Calculated properties

Task: estimate the r²SCAN result for a V$_{\mathrm{Sn}}^{0}$ center in YAuSn [P6$_3$mc, hexagonal] (36-atom supercell, elemental reference states).
Answer: formation energy 2.77 eV

Q: What does MACE-MPA-0 (machine-learned potential) give for a neutral P-on-N antisite in Ga2NP [P3m1] (under -4.5% of biaxial strain in the (0001) plane, 36-atom cell, from the pure elements)?
A: The formation energy is -0.04 eV.

Task: estimate the rev-vdW-DF2 result for a V$_{\mathrm{Si}}^{0}$ center (next to 2 C) in Si$_2$CGe [Pmm2, orthorhombic] (32-atom supercell, elemental reference states) (remark: doubtful: it includes the strain energy of another functional's geometry).
Answer: formation energy 1.24 eV

Q: What does WC give for a Ge$_{\mathrm{i}}^{0}$ center in Zr$_2$GeSiS$_2$ [P$\bar{4}$m2, tetragonal] (24-atom supercell, elemental reference states) (remark: doubtful: it includes the strain energy of another functional's geometry)?
A: The formation energy is 6.63 eV.

Q: What does PBE+D3(BJ) give for a H$_{\mathrm{i}}^{0}$ center in Pt$_3$S$_2$Se$_4$ [P$\bar{3}$m1, trigonal] (36-atom supercell, elemental reference states)?
A: The formation energy is 0.61 eV.

Q: What does LDA give for a neutral Te vacancy (site 2 of 4) in BiSbSeTe2 [Cm] (30-atom cell, from the pure elements)?
A: The formation energy is 1.61 eV.

Q: What does revPBE+D3(BJ) give for a V$_{\mathrm{In}}^{0}$ center (site 1 of 3) in ordered In$_{0.75}$Ga$_{0.25}$N [P3m1, trigonal] (32-atom supercell, elemental reference states) (remark: doubtful: it includes the strain energy of another functional's geometry)?
A: The formation energy is 6.46 eV.

Task: estimate the LDA result for a Li$_{\mathrm{i}}^{0}$ center in In$_2$NP [P3m1, trigonal] (36-atom supercell, elemental reference states) (remark: doubtful: it includes the strain energy of another functional's geometry).
Answer: formation energy -0.88 eV